Calculated properties

At the HSE06 level, interstitial Te inside the layer in free-standing monolayer 2H-WTe2 (remark: the same atoms are lower as another defect; not checked against measurements) shows a binding energy of the free neutral atom to the sheet (positive if bound) of -1.38 eV.

According to HSE06, the Sb adatom defect in free-standing monolayer MoSe2 (2H phase) (remark: not checked against measurements) has a binding energy of the free neutral atom to the sheet (positive if bound) of 0.05 eV.

According to r2SCAN+rVV10, Pd adatom on freestanding monolayer 1T-PtSe2 (remark: not checked against measurements) has a binding energy of the free neutral atom to the sheet (positive if bound) of 2.70 eV.

At the r2SCAN+rVV10 level, interstitial W inside the layer in free-standing monolayer WSe2 (2H) under 2% biaxial compression (remark: the same atoms are lower as another defect; not checked against measurements) shows a binding energy of the free neutral atom to the sheet (positive if bound) of 1.63 eV.

According to r2SCAN+rVV10, an adatom of Mo on the Se face on free-standing monolayer MoSSe (Janus 2H) (remark: the same atoms are lower as another defect; not checked against measurements) has a binding energy of the free neutral atom to the sheet (positive if bound) of 0.89 eV.

According to rev-vdW-DF2, the K adatom defect in free-standing monolayer MoTe2 (2H phase) (remark: depends on the cell's size; a carrier spreads over the cell; not checked against measurements) has a binding energy of the free neutral atom to the sheet (positive if bound) of 1.33 eV.

At the r2SCAN+rVV10 level, interstitial N inside the layer in free-standing monolayer 1T-SnSe2 (remark: the same atoms are lower as another defect; not checked against measurements) shows a binding energy of the free neutral atom to the sheet (positive if bound) of 2.51 eV.

According to HSE06, the Sb adatom defect in free-standing monolayer WS2 (2H phase) (remark: not checked against measurements) has a binding energy of the free neutral atom to the sheet (positive if bound) of 0.03 eV.

According to r2SCAN+rVV10, H adatom on a freestanding GaTe monolayer (remark: the same atoms are lower as another defect; not checked against measurements) has a binding energy of the free neutral atom to the sheet (positive if bound) of 0.55 eV.

At the rev-vdW-DF2 level, cobalt ad-atom on a free-standing single sheet of hexagonal BN (remark: not checked against measurements) shows a binding energy of the free neutral atom to the sheet (positive if bound) of 0.57 eV.

At the HSE06 level, freestanding 2H-MoS2 (monolayer, 2% biaxial tensile strain) with one adsorbed S atom (remark: not checked against measurements) shows a binding energy of the free neutral atom to the sheet (positive if bound) of 1.71 eV.

According to HSE06, Ti adatom on freestanding monolayer 1T-HfS2 (remark: not checked against measurements) has a binding energy of the free neutral atom to the sheet (positive if bound) of 3.48 eV.

According to r2SCAN+rVV10, an adatom of K on free-standing monolayer 1T-SnS2 (remark: depends on the cell's size; not checked against measurements) has a binding energy of the free neutral atom to the sheet (positive if bound) of 2.90 eV.

According to r2SCAN+rVV10, W adatom on a freestanding WSi2N4 monolayer (remark: not checked against measurements) has a binding energy of the free neutral atom to the sheet (positive if bound) of 0.37 eV.

At the r2SCAN+rVV10 level, an adatom of W on the S face on free-standing monolayer WSSe (Janus 2H) (remark: the same atoms are lower as another defect; not checked against measurements) shows a binding energy of the free neutral atom to the sheet (positive if bound) of 2.20 eV.

At the r2SCAN+rVV10 level, an adatom of Al on free-standing monolayer 1T-ZrS2 (remark: depends on the cell's size; not checked against measurements) shows a binding energy of the free neutral atom to the sheet (positive if bound) of 2.71 eV.

At the rev-vdW-DF2 level, F adatom on a freestanding GaS monolayer (remark: the same atoms are lower as another defect; not checked against measurements) shows a binding energy of the free neutral atom to the sheet (positive if bound) of 2.60 eV.